DFT results

1. kesterite-type Ag₂ZnGeS₄, (110) surface plane, terminated by a half-occupied layer of AgZn, with S beneath, from the bulk band edges: DFT-r2SCAN valence band maximum below the vacuum level 5.93 eV
2. beta-MgMoO4 (C2/m), (010) surface, ending in 2 O (out of 6 O) over Mg, half a plane of Mo, 4 O (out of 6 O) and Mg2Mo2O4, from the bulk band edges: DFT-r2SCAN valence band maximum below the vacuum level 7.34 eV
3. Ca1 O6 Sr1 Ti2 (Pmc2₁), (010) surface plane, terminated by 2 O, with O beneath, from the bulk band edges: DFT-r2SCAN valence band maximum below the vacuum level 6.33 eV
4. SrMgGe (Pnma), (001) surface, ending in Sr over Ge, from the bulk band edges: DFT-r2SCAN valence band maximum below the vacuum level 2.12 eV
5. Cl6 Cs2 Ir1 (Fm3̄m), (111) surface plane, Cs-terminated, with 3 Cl beneath, from the bulk band edges: r²SCAN+rVV10 valence band maximum below the vacuum level 5.83 eV
6. Ba2LaInSe4 (P2/m), (001) surface, ending in half a plane of BaIn over 2 Se, from the bulk band edges: DFT-HSE06 valence band maximum below the vacuum level 2.68 eV
7. Ba3Ti2O7 (Fmm2), (110) surface, ending in half a plane of O over BaO, half a plane of O and Ti, from the bulk band edges: DFT-HSE06 valence band maximum below the vacuum level 6.18 eV
8. La3NbO7 (C2221), (110) surface, ending in O over O and 2 O, from the bulk band edges: DFT-HSE06 valence band maximum below the vacuum level 7.11 eV
9. MgAlCrO4 (Imma), (001) surface, ending in half a plane of Al2O4 over Mg, from the bulk band edges: DFT-HSE06 valence band maximum below the vacuum level 8.38 eV
10. Nowotny–Juza LiCdAs, (110) surface plane, LiCdAs-terminated, with LiCdAs beneath, from the bulk band edges: DFT-r2SCAN valence band maximum below the vacuum level 4.32 eV
11. Cu2ZnO4 (Fd-3m), (311) surface, ending in O (out of 3 O) over Cu, from the bulk band edges: DFT-r2SCAN valence band maximum below the vacuum level 6.97 eV
12. Cl12 Co1 Sc7 (R3̄), (314̄2) surface plane, Sc-terminated, with CoSc₅Cl₁₂ beneath, from the bulk band edges: DFT-r2SCAN valence band maximum below the vacuum level 3.62 eV